With GGA-PBEsol, we obtain for the PtIrSi2(100) surface in Pmn21 (film thickness 3.5 Å) a density of states within about 0.4 eV of the Fermi level of 0.605 states/eV per atom.